Calculated properties

DFT-LDA gives NiZnGa (space group P42/mmc) an electronic density of states near the Fermi level (within about 0.4 eV) of 0.378 states/eV per atom.
r2SCAN meta-GGA predicts that SrNi2Ge(10-10) surface (space group R-3m) (thickness t = 9.4 Å) (remark: doubtful) has an electronic density of states near the Fermi level (within about 0.2 eV) of 0.694 states/eV per atom.
MACE-MPA-0 (machine-learned potential) predicts that the (001) surface of CrAl12 (space group Im-3) (7.5 Å film) has a surface formation energy of 1.1 J/m^2.
optB86b-vdW predicts that the Va_Al[0] defect in Ta3AlB8 (space group P6/mmm) (48-atom simulation cell) has an electronic density of states near the Fermi level (within about 0.4 eV) of 0.235 states/eV per atom.
vdW-DF2 gives the Ag_Al defect in chalcopyrite CuAlSe2 (space group I-42d) (substitution level 1/8) (remark: doubtful: it includes the strain energy of another functional's geometry) a substitution energy E_sub of 2.6 eV.
optB86b-vdW gives the Va_Sn[0] defect in SnGeTe3 (space group P-31m) (30 atoms per supercell, pure elements as reference) (remark: doubtful: it includes the strain energy of another functional's geometry) an E_form of 1.8 eV.
HSE06 hybrid DFT gives Pb2SnMgTeS3 (space group P-1) a calculated E_gap of 0.8 eV.
r2SCAN meta-GGA predicts that the (100) surface of BaPt2As2 (space group I4/mmm) (4.5 Å film) has an electronic density of states near the Fermi level (within about 0.2 eV) of 0.850 states/eV per atom.